Calculated properties

[optB88-vdW//r2SCAN+rVV10] bare W(110), reaction Mo(cht)(CO)3 → C10H7MoO3* + H* (by C-H scission; Mo(cht)(CO)3 = tricarbonyl(cycloheptatriene)molybdenum) at a full inhibitor layer of aniline (bound by aniline → C6H6N* + ½ H2; 2.7 per nm²), 1.48 nm² cell (remark: not checked against measurements; from a constrained structure, not a true saddle): transition-state energy (relative to the separated reactants) = 0.66 eV, activation barrier (from the adsorbed state) = 1.53 eV, shift of the transition-state energy by the inhibitor (inhibited less uninhibited surface, each at its best site) = 5.37 eV